First-principles data

r²SCAN on HSE06 geometries gives Be at the Si position next to P at the C position (BeSi–PC) in 4H-SiC in P6₃mc (4H polytype, charge 0, spin 1/2, on the hexagonal site of Si and the quasi-cubic site of C, about C1 symmetry, nucleus: Si with 4 C at 1.86 to 1.90 Å, 4.56 Å from the atom with the most spin) (remark: the isotropic part lacks core polarization) an isotropic ²⁹Si hyperfine coupling a of -9.54 MHz and an axial ²⁹Si hyperfine coupling b (A∥ = a + 2b) of -2.79 MHz.